At the GW (G0W0@PBE) level, zinc-blende SiGe (space group F-43m) (at 6 GPa) shows a calculated lowest direct band-gap energy E_dir of 3.184 eV.
At the HSEsol level, LuPb2TaO6 (space group #146) (on the lattice of LaPb2TaO6) shows a calculated lowest direct band-gap energy E_dir of 3.280 eV.
At the GW (G0W0@LDA) level, GaAl2PAs2 (space group #156) (+1% uniaxial strain along [0001]) shows a calculated lowest direct band-gap energy E_dir of 1.891 eV.
According to PBE+D3(BJ), Ag2CO3 (space group #194) has a calculated lowest direct band-gap energy E_dir of 0.910 eV.
According to DFT-r2SCAN, GeSi5 (space group Pmma) (at 4.5 GPa) has a calculated lowest direct band-gap energy E_dir of 0.821 eV.
At the HSE06@PBE level, HfSSe (space group #156) (-4.5% uniaxial strain along [0001]) shows a calculated lowest direct band-gap energy E_dir of 2.300 eV.
According to DFT-HSE06, an atomically thin sheet of PbPS3 has a calculated lowest direct band-gap energy E_dir of 3.004 eV.
According to HSE06@PBE, NaAgO (space group #139) (started as I-4m2) has a calculated lowest direct band-gap energy E_dir of 2.577 eV.
At the GW (G0W0@PBE) level, ordered Sn0.5Si0.5C (space group #156) shows a calculated lowest direct band-gap energy E_dir of 2.577 eV.
Measurements on unstrained Ag2S (monoclinic, P21/c) find a band gap of 1.0 eV. According to DFT-PBE, Ag2S (space group #63) (-2.4% biaxial strain in the (001) plane) has a calculated lowest direct band-gap energy E_dir of 1.180 eV.
At the DFT-PBEsol level, LiCuIn2Te4 (space group #82) (+1% biaxial strain in the (001) plane) shows a calculated lowest direct band-gap energy E_dir of 0.596 eV.
According to GW (G0W0@PBEsol), rocksalt MgS (+1% biaxial strain in the (001) plane) has a calculated lowest direct band-gap energy E_dir of 5.042 eV.
At the DFT-PBE level, ordered Ge0.25Si0.75 (space group #160) shows a calculated lowest direct band-gap energy E_dir of 1.033 eV.
According to GLLB-SC, Cd5HgS6 (space group P3m1) (+1.12% shear strain between [0001] and [11-20]) has a calculated lowest direct band-gap energy E_dir of 1.647 eV.
In the lab, unstrained ZnO (wurtzite, P63mc) shows a band gap of 3.35 eV (300 K, direct). According to DFT (LDA), wurtzite ZnO (space group #186) (+2% uniaxial strain along [1-100], other dimensions held) has a calculated lowest direct band-gap energy E_dir of 0.757 eV.
According to PBE0@PBE, Hf5S7Se3 (space group P3m1) has a calculated lowest direct band-gap energy E_dir of 2.524 eV.